At the MACE-MPA-0 (machine-learned potential) level, KNaTa2O6 (space group Fm-3m) shows a shear modulus (VRH average) of 108.5 GPa, a VRH-averaged elastic modulus E of 271.4 GPa, a C11 of 389.9 GPa, a C12 of 76.68 GPa, a C44 of 84.60 GPa and a Poisson's ratio (Voigt–Reuss–Hill average) of 0.250.
According to RPA@r2SCAN, MoIr (space group P4/mmm) has a ΔHf of -0.31 eV per atom.